Simulation summary

DFT (PBEsol) run on alpha-cristobalite SiO2 (101) surface carrying 4.9 × 10¹⁴ single silanols/cm², band of the antisymmetric N-C stretch of CH2 bonded to C and N (mixed with the rock of CH3 bonded to C; one mode per cell) at the reacting site after the step O-H* + SiMe3(NEt2) → O-SiMe2(NEt2)* + CH4, 1.6 nm² surface cell (remark: not checked against measurements; the product may have lower forms; rough, from few k-points) finished: infrared intensity (per cell, summed over both in-plane directions) = 46 km/mol